Calculated properties

| compound | symmetry | case | functional | remark | result |
|---|---|---|---|---|---|
| anatase (TiO2) | - | Cr_Ti center, charge -1, spin 3/2, about D2d symmetry, nucleus: Cr with 6 O at 1.97 to 1.98 Å, part of the defect and with the most spin | HSE06 hybrid DFT | not checked against measurements | ⁵³Cr quadrupole coupling constant 3.21 MHz; asymmetry parameter η 0.00 |
| diamond cubic Si | Fd-3m | In on Si's site next to interstitial Cr, charge +1, spin 2, about Cs symmetry, nucleus: Cr with 9 Si at 2.52 to 2.85 Å and 1 In at 2.61 Å, part of the defect and with the most spin | DD-PBE0 on HSE06 geometries | not checked against measurements | ⁵³Cr quadrupole coupling constant 11.9 MHz |